Simulation summary

## monoclinic Cu4MoSO10 (#8)
PET-OMat-S (machine-learned potential) results
arithmetic mean of the Voigt and Reuss shear moduli: 15.79 GPa
Young's modulus (Voigt–Reuss–Hill average): 43.33 GPa
max. Γ phonon freq. (computed cell): 1118 cm⁻¹
Poisson's ratio (Voigt–Reuss–Hill average): 0.372
polycrystalline longitudinal elastic wave velocity vl: 4.268 km/s
isotropic aggregate VS: 1.929 km/s

## monoclinic Cu2In2SeS3 (#5)
TM results
remark: doubtful: it includes the strain energy of another functional's geometry
CuInSe2–CuInS2 mixing energy (I-42d endmembers as reference): 1.259 meV atom⁻¹

## CuGa2AsTe2, (100)-oriented slab, ~10 Å thick, indexed on the ordered crystal's axes, outermost As replaced by P
HSE results
calculated lowest direct band-gap energy E_dir: 0.421 eV

## tetragonal Tl2MnCl2Br4 (#139), (101) slab, 22.8 Å slab
GGA-PBEsol results
surface energy per unit area: 0.1 J/m²

## MgZn5S5Se (R3m), neutral Zn interstitial, 36-atom cell, from the pure elements
SCAN+rVV10 results
remark: doubtful: it includes the strain energy of another functional's geometry
energy of formation: 2.6 eV

## rhombohedral MgRh4Zn3 (#166)
r²SCAN results
average DOS within approximately ±0.2 eV of the Fermi level: 0.575 states/eV per atom

## triclinic Pb8S4SeTe3 (#2), neutral Se antisite on the Pb site (Se_Pb) (site 1 of 4), 32-atom supercell, referenced to the pure elements
PET-OMAD-S (machine-learned potential) results
energy of formation: 1.9 eV

## tetragonal Ni3Cu (#123), Cu-site Fe (Fe_Cu), substitution level 1/8
GGA-PBEsol results
cell length a: 2.468 Å
lattice parameter c: 6.958 Å
⟨d⟩ from the doped site to its 12 NNs: 2.477 Å
relative change in volume per atom: -0.004 %